compound	symmetry	case	method	remark	result	measured
trigonal Pt3 S5 Se5 Ti2	#156	neutral antisite sulfur on the titanium sublattice (next to 6 S), pure-element reservoirs, 45-atom supercell	r²SCAN	doubtful: it includes the strain energy of another functional's geometry	formation energy E_f 5.84 eV	-
Rb2HgGeSe4	I-4	(100) surface, 11.6 Å film	PET-OMat-S (machine-learned potential)	-	surface formation energy 0.12 J/m2	-
cubic Ca6 O8 Sn1	#225	bismuth-on-tin substitution, substitution level 1/4	SCAN+rVV10	-	total magnetic moment per cell 1 μB; maximum spin magnetic moment on a single atom 0.190 μB	-
RuN2	Pnnm	(100) surface, 4.1 Å film	TM	-	density of electronic states g(E) within roughly 0.2 eV on either side of the Fermi level 0.643 states/eV per atom	-
monoclinic Cl4 Hg1 In2 Pb1	#12	(010)-oriented surface, 4.3 Å thick film	r²SCAN	-	E_vac − E_CBM 2.77 eV	-
Sc3MoN4	P2/c	(110) surface, 7.9 Å film	HSE	-	calculated direct band gap 0.683 eV	-
orthorhombic Br1 Cr2 I1 Te2	#25	two-dimensional (2D) nanosheet, 1L	HSE06+D3(BJ)	doubtful	E_vac − E_F 5.70 eV	-
TlCO2H	-	(001) thin film, with a thickness of about 9 Å	HSE	-	calculated direct band gap 4.087 eV	-
monoclinic Ba2 O3 Zn1	#15	antimony-on-zinc substitution, substitution level 1/4	HSE	-	calculated maximum gap around the Fermi energy 2.399 eV	-
monoclinic Ag3 Ga8 Y3	#12	calcium-on-yttrium substitution (17-fold site), substitution level 1/6	GGA-PBEsol	-	substitution energy 0.33 eV	-
monoclinic O2 Si1	#14	-	HSE	-	calculated bandgap energy 7.50 eV	O2 Si1 (quartz, P3121): band gap = 9.0 eV (approximate)
Cd5STe4	I-4m2	-	r²SCAN	-	calculated maximum gap around the Fermi energy 1.063 eV; calculated HOMO-LUMO energy gap ΔE_HL 1.063 eV	-
orthorhombic Mo1 S6 Se2 Ta3	#44	-	DFT-LDA	-	density of electronic states g(E) within roughly 0.4 eV on either side of the Fermi level 0.551 states/eV per atom	-
trigonal Ga1 In1 Te1	#156	(11-20)-oriented surface, 10.4 Å thick film	HSE12	doubtful: this k-mesh is coarse for a metal	E_vac − E_F 3.85 eV	-
rhombohedral O6 Sb1 Sc1 Zn2	#146	bismuth-on-antimony substitution, substitution level 1/4	r²SCAN	-	lattice constant a 5.252 Å; c lattice constant 14.11 Å; ⟨d_NN⟩ (dopant site, 6-fold coordination) 2.092 Å; per-atom volume change ΔV/V_0 1.308 %	-
Ca3Pd2Au	Cmmm	-	GGA-PBEsol	-	density of electronic states g(E) within roughly 0.4 eV on either side of the Fermi level 0.363 states/eV per atom	-
triclinic Ca1 S5 Sn2	#2	(010)-oriented surface, 12.8 Å thick film	PET-MAD-S 1.6 (machine-learned potential)	-	surface formation energy 0.46 J/m2	-
orthorhombic Cu6 Hf1 Zr1	#25	neutral zirconium monovacancy, pure-element reservoirs, 32-atom supercell	r²SCAN	-	formation energy E_f 2.64 eV	-
Hg4ZnSe2Te3	R3m	-	DFT-LDA	doubtful: it includes the strain energy of another functional's geometry	formation energy per atom -0.19 eV/atom	-
tetragonal Al1 Na1 Se2	#140	-	HSE	-	calculated direct band gap 3.506 eV	-
monoclinic Cu1 O5 Ti2	#15	neutral oxygen monovacancy (2-fold site), 32-atom simulation cell	HISS	-	calculated maximum gap around the Fermi energy 1.751 eV; calculated HOMO-LUMO energy gap ΔE_HL 1.751 eV; total magnetic moment per cell 0.000 μB; maximum spin magnetic moment on a single atom 0.801 μB	-
hexagonal graphite (C)	-	substitutional aluminum impurity (site 1 of 2), substitution level 1/48	MS0	doubtful: it includes the strain energy of another functional's geometry	substitution energy 7.34 eV	-
orthorhombic Fr2 Ni3 Te4	#69	-	PET-MAD-S 1.6 (machine-learned potential)	-	bulk modulus B 17 GPa	-
D022 VPt3	-	iridium-on-vanadium substitution, substitution level 1/8	r²SCAN	-	density of electronic states g(E) within roughly 0.4 eV on either side of the Fermi level 0.847 states/eV per atom; spin polarization near E_F 28.06 %; total magnetic moment per cell 6.208 μB; maximum spin magnetic moment on a single atom 1.492 μB	-
tetragonal Ag1 Pd1 Zn2	#123	-	PET-MAD-S 1.6 (machine-learned potential)	-	formation energy per atom -0.31 eV/atom	-
tetragonal Be1 Hg1 S2	#115	silver-on-mercury substitution, substitution level 1/8	r2SCAN+SOC	-	substitution energy 0.67 eV	-
tetragonal K1 La1 O6 Sn1 Zr1	#82	-	r²SCAN	-	CBM effective mass 0.86 m0	-
monoclinic Au2 Mg3 Zn4	#12	(010)-oriented surface, 4.3 Å thick film	N12	-	density of electronic states g(E) within roughly 0.2 eV on either side of the Fermi level 0.472 states/eV per atom	-
Rb2Mg3GeP4	C222	S substituting for P, 1 in 16	vdW-DF2	-	total magnetic moment per cell 0.996 μB; maximum spin magnetic moment on a single atom 0.243 μB	-
Cd3ZnTe4	Pmc21	(010) surface, 15.6 Å film	r2SCAN+rVV10	-	surface formation energy 0.36 J/m2	-
orthorhombic O1 Ti6	#65	(010)-oriented surface, 8.1 Å thick film	r²SCAN	-	density of electronic states g(E) within roughly 0.2 eV on either side of the Fermi level 1.197 states/eV per atom	-
La2BiSbO8	C2	-	HSE	-	median photon energy of the optical transitions 9.991 eV; mixing energy relative to LaBiO4 and LaSbO4 in the C2/c structure 6.317 meV per atom	-